Simulation summary

Compound & Space group & System & Method & Result \\
\hline
Nb$_{3}$Se$_{4}$S$_{2}$ & - & freestanding sheet & DFT-PBEsol & work function 5.06 eV \\
In6P3As2Sb & P-4m2 & - & DFT-PBEsol & energy of formation -0.15 eV per atom \\
intermetallic PdAg$_{5}$Sn$_{2}$ & Pmm2 & under biaxial strain of +3% in the (100) plane & DFT-PBE & volume 19.4 Å³ per atom \\
ordered Ge$_{0.25}$Si$_{0.75}$O$_{2}$ & P3m1 & - & HSE06@PBE & calculated smallest direct gap 6.656 eV \\